First-principles data

1. AlOs (Pm-3m), vacancy-mediated ruthenium diffusion, substitutional on the Os site, paired with V_Os: optB86b-vdW on r2SCAN geometries (remark: not checked against measurements) binding energy of the solute–vacancy pair (positive values mean binding) 0.03 eV
2. Ru2Al3 (I4/mmm), Sc migration by the vacancy mechanism, on Ru's site, paired with a vacancy of Ru: RPBE on r2SCAN geometries (remark: not checked against measurements; a structure wasn't relaxed in its final electronic state) binding energy of the solute–vacancy pair (positive values mean binding) 0.37 eV
3. AlTa2C (P63/mmc), vacancy-mediated germanium diffusion, substitutional on the Al site, paired with V_Al: PBEsol on r2SCAN geometries (remark: not checked against measurements) binding energy of the solute–vacancy pair (positive values mean binding) 0.22 eV
4. Ti2N (P42/mnm), Zn migration by the vacancy mechanism, on Ti's site, paired with a vacancy of Ti: RPBE on r2SCAN geometries (remark: not checked against measurements) binding energy of the solute–vacancy pair (positive values mean binding) 0.26 eV
5. Al2Au (Fm-3m), vacancy-mediated indium diffusion, substitutional on the Al site, paired with V_Al: DFT-r2SCAN (remark: not checked against measurements) binding energy of the solute–vacancy pair (positive values mean binding) 0.19 eV
6. TaN (P-6m2), vacancy-mediated beryllium diffusion, substitutional on the Ta site, paired with V_Ta: PBEsol on r2SCAN geometries (remark: not checked against measurements; a structure wasn't relaxed in its final electronic state) binding energy of the solute–vacancy pair (positive values mean binding) 1.23 eV
7. Ni3Si (Pm-3m), vacancy-mediated gold diffusion, substitutional on the Ni site, paired with V_Ni: RPBE on r2SCAN geometries (remark: not checked against measurements) binding energy of the solute–vacancy pair (positive values mean binding) 0.36 eV
8. Al3Ti (I4/mmm), vacancy-mediated tungsten diffusion, starting from W_Al + V_Al, lowest-energy pair with W moved to the Ti site: RPBE on r2SCAN geometries (remark: not checked against measurements; a lower, disordered structure isn't counted; the host rearranges differently round the pair and the lone vacancy) binding energy of the solute–vacancy pair (positive values mean binding) 0.57 eV
9. ZrSi2 (Cmcm), vacancy-mediated platinum diffusion, on Zr's site, paired with a Zr vacancy, axes c < a < b: DFT-r2SCAN (remark: not checked against measurements; the host rearranges differently round the pair and the lone vacancy) binding energy of the solute–vacancy pair (positive values mean binding) 0.21 eV
10. Ta2C (P-3m1), In migration by the vacancy mechanism, on Ta's site, paired with a vacancy of Ta: DFT-r2SCAN (remark: not checked against measurements) binding energy of the solute–vacancy pair (positive values mean binding) 1.01 eV
11. Mo3Si (Pm-3n), Au migration by the vacancy mechanism, on Mo's site, paired with a vacancy of Mo: PBEsol on r2SCAN geometries (remark: not checked against measurements) binding energy of the solute–vacancy pair (positive values mean binding) 1.72 eV
12. TiSi (Pnma), Au migration by the vacancy mechanism, on Si's site, paired with a vacancy of Si, axes b < c < a: RPBE on r2SCAN geometries (remark: not checked against measurements) binding energy of the solute–vacancy pair (positive values mean binding) 0.10 eV
13. TiSi2 (Cmcm), vacancy-mediated cadmium diffusion, on the Si site, paired with a V_Si, axes a < c < b: RPBE on r2SCAN geometries (remark: not checked against measurements) binding energy of the solute–vacancy pair (positive values mean binding) -0.04 eV
14. ZrN (Fm-3m), vacancy-mediated beryllium diffusion, substitutional on the Zr site, paired with V_Zr: RPBE on r2SCAN geometries (remark: not checked against measurements) binding energy of the solute–vacancy pair (positive values mean binding) 0.36 eV
15. RhSi (Pnma), vacancy-mediated gallium diffusion, substitutional on the Si site, paired with a Si vacancy, b < a < c setting: PBEsol on r2SCAN geometries (remark: not checked against measurements) binding energy of the solute–vacancy pair (positive values mean binding) 0.07 eV
16. HfB2 (P6/mmm), Sn migration by the vacancy mechanism, on Hf's site, paired with a vacancy of Hf: RPBE on r2SCAN geometries (remark: not checked against measurements; may not be converged with the cell's size) binding energy of the solute–vacancy pair (positive values mean binding) 0.53 eV
17. TiN (Fm-3m), vacancy-mediated rhodium diffusion, substitutional on the Ti site, paired with V_Ti: RPBE on r2SCAN geometries (remark: not checked against measurements) binding energy of the solute–vacancy pair (positive values mean binding) 0.31 eV
18. V2N (P-31m), vacancy-mediated beryllium diffusion, on the V sublattice, in a pair with one V vacancy: optB86b-vdW on r2SCAN geometries (remark: not checked against measurements; a structure wasn't relaxed in its final electronic state) binding energy of the solute–vacancy pair (positive values mean binding) 0.39 eV
19. AlRh (Pm-3m), vacancy-mediated zinc diffusion, substitutional on the Al site, paired with V_Al: PBEsol on r2SCAN geometries (remark: not checked against measurements) binding energy of the solute–vacancy pair (positive values mean binding) -0.08 eV
20. TiC (Fm-3m), vacancy-mediated palladium diffusion, substitutional on the C site, paired with V_C: optB86b-vdW on r2SCAN geometries (remark: not checked against measurements) binding energy of the solute–vacancy pair (positive values mean binding) 0.15 eV
21. HfC (Fm-3m), vacancy-mediated indium diffusion, substitutional on the Hf site, paired with V_Hf: optB86b-vdW on r2SCAN geometries (remark: not checked against measurements; a lower resting form isn't counted) binding energy of the solute–vacancy pair (positive values mean binding) 1.84 eV
22. NbAl3 (I4/mmm), Os migration by the vacancy mechanism, on Al's site, paired with a vacancy of Al: PBEsol on r2SCAN geometries (remark: not checked against measurements) binding energy of the solute–vacancy pair (positive values mean binding) 0.10 eV
23. Ti (P63/mmc), vacancy-mediated rhodium diffusion, substitutional on the Ti site, paired with V_Ti: optB86b-vdW on r2SCAN geometries (remark: not checked against measurements) binding energy of the solute–vacancy pair (positive values mean binding) 0.19 eV
24. AlMo3 (Pm-3n), vacancy-mediated nickel diffusion, substitutional on the Mo site, paired with V_Mo: DFT-r2SCAN (remark: not checked against measurements) binding energy of the solute–vacancy pair (positive values mean binding) 0.52 eV